{"formula": "Ge1 O4 Ti1", "sg": "Cmmm, no. 65", "xc": "LDA (VWN)", "calculated direct gap E_g,dir [eV]": 1.085}
{"formula": "Cd1 Mg2 O6 Zn3", "sg": "Cm, no. 8", "xc": "MACE-MPA-0 (machine-learned potential)", "remark": "without LO-TO splitting", "highest phonon wavenumber at q = 0 (without LO–TO splitting) [cm-1]": 568}